Simulation summary

r2SCAN gives a Ga atom (bonded to 5 O at 1.87 to 2.13 Å) in a-InGaZnO₄ cooled at a rate of 3 × 10¹² K/s (no defects, quench #8) (remark: such values missed their lab check; a learned potential made the glass) a quadrupole coupling C_Q of ⁷¹Ga of 12.6 MHz and a field-gradient asymmetry η of 0.28.